Simulation summary

When GaAl2P2Sb (I-4m2) (at 2 GPa) is calculated with r2SCAN, the computed smallest valence-to-conduction band gap at the same k-point is 1.325 eV.
We ran HSE06+D3(BJ) on ZrTiSnS₆ (P3m1, no. 156) and found that its computed smallest valence-to-conduction band gap at the same k-point is 1.227 eV.
When Ti₂Ru₃Sb₂ (R3m, no. 160) is calculated with mTASK, the computed smallest valence-to-conduction band gap at the same k-point is 1.078 eV.
We ran HSE06 on Rb3NbSeTe3 (R3m) and found that its computed smallest valence-to-conduction band gap at the same k-point is 1.914 eV.